- a-SiO2 with an OH site density of 4.1 sites/nm², reaction O-H* + Ru(tmm)(CO)3 → O-Ru(CO)3(tmm·H)* (Ru(tmm)(CO)3 = tricarbonyl(trimethylenemethane)ruthenium) at a full inhibitor layer of benzotriazole (bound by benzotriazole + OH* → C6H4N3* + H2O; 2.1 per nm²), less one molecule per cell,, supercell area of 1.45 nm²: r2SCAN+rVV10 (remark: one patch of a glass that a learned potential made; the reference layer relaxed to a lower form; the slab has a lower form) atoms-in-molecules (AIM) charge of the reacting O atom at the transition state -1.48 e, atoms-in-molecules (AIM) charge of the reacting H atom at the transition state 0.62 e, atoms-in-molecules (AIM) charge of the reacting Ru atom at the transition state 0.94 e, atoms-in-molecules (AIM) charge of the reacting C atom at the transition state -0.13 e